Calculated properties

Calculations on an O vacancy (charge 0; 2.8 Å into the amorphous Al2O3 from the interface; nearest its centre are Al at 1.6 Å, Al at 1.7 Å and Al at 2.2 Å) in a stack of Al2O3 on Si(001) with PBEsol on HSE06 geometries (remark: atoms' shifts narrowly missed their lab check; one small model of the interface) yield an initial-state shift in the 2p binding energy of one aluminum atom caused by the defect centered 1.6 Å away of 0.19 eV, an initial-state shift in the 2p binding energy of one aluminum atom caused by the defect centered 1.7 Å away of -0.23 eV, an initial-state shift in the 2p binding energy of one aluminum atom caused by the defect centered 2.2 Å away of 0.17 eV, an initial-state shift in the 1s binding energy of one oxygen atom caused by the defect centered 2.3 Å away of 0.52 eV, an initial-state shift in the 1s binding energy of one oxygen atom caused by the defect centered 2.4 Å away of 0.45 eV and an initial-state shift in the 1s binding energy of one oxygen atom caused by the defect centered 2.6 Å away of 0.06 eV. Calculations on an O vacancy (charge +2; 1.8 Å into the amorphous Al2O3 from the interface at the C face (000-1) of 4H-SiC; nearest its centre are O at 2.1 Å, Al at 2.1 Å and O at 2.5 Å) in a stack of 4H-SiC(0001)/Al2O3 interface structure with PBEsol on HSE06 geometries (remark: atoms' shifts narrowly missed their lab check; one small model of the interface; includes a wider rearrangement of the stack; atoms move off their sites) yield an initial-state Al 2p BE shift due to the defect for the atom with the higher of 2 distinct values 2.9 Å from its center of 1.16 eV, an initial-state shift in the 1s binding energy of one oxygen atom caused by the defect centered 2.9 Å away of 0.87 eV, an initial-state shift in the 2p binding energy of one aluminum atom caused by the defect centered 3.0 Å away of 0.73 eV, an initial-state shift in the 1s binding energy of one carbon atom caused by the defect centered 3.0 Å away of 0.94 eV, an initial-state shift in the 1s binding energy of one oxygen atom caused by the defect centered 3.0 Å away of 0.97 eV and an initial-state shift in the 2p binding energy of one aluminum atom caused by the defect centered 3.2 Å away of 1.01 eV.